First-principles data

We ran r2SCAN ΔSCF on r2SCAN+rVV10 geometries on an F atom (in a molecule with no bond to the surface; bonded to Cl; F-Cl 1.60 Å) of intact adsorbed ClF3 on fluorinated monoclinic HfO2(-111), with 18.3 F per nm² (coverage 0.76 per nm²) (remark: its lab check passed, but had no case like this; the surface is metastable, as it has a lower form; partly dissociated, with a bond stretched by over 18%; a bond of the surface opens; less sure, as electrons probably drifted into a level that the hole pulls down) and found that its core-level F 1s binding energy (from the vacuum level of the adsorbate-free surface, calibrated to one measured line) is 694.54 eV.